Calculated properties

Crystal, Space group, Case, Functional, Conduction band minimum below the vacuum level [eV]
MgTe3, P-421m, "(100) surface, 3.9 Å film", RPBE, 3.7
Al4InGaTe3Se3, -, 2D slab, r2SCAN meta-GGA, 3.6
alpha-CdSO4, Pmn21, "(100) surface, 16.4 Å film", r²SCAN+D4, 4.6
MgZn2Te3, -, "(100) slab, parent-cubic {110} orientation, with a thickness of about 11 Å", r²SCAN+D3(BJ), 3.3